Calculated properties

freestanding (001)-oriented Hf<sub>0.5</sub>Zr<sub>0.5</sub>O<sub>2</sub> thin film 6 cation layers thick, cut from the ferroelectric orthorhombic Pca2_1 phase, each surface takes up 1 HCl per 26 Å² cell, polar direction c, Hf and Zr ordered in alternate layers, face polarities refer to the film as cut
functional: HSE06 on r2SCAN+rVV10 geometries
remark: not checked against measurements; the film left that phase as it relaxed, and what it became depends on the search; sensitive to the arrangement of H; the k-mesh can miss a band edge
ionisation energy (polarization's negative face): 8.19 eV
electron affinity (polarization's negative face): 3.22 eV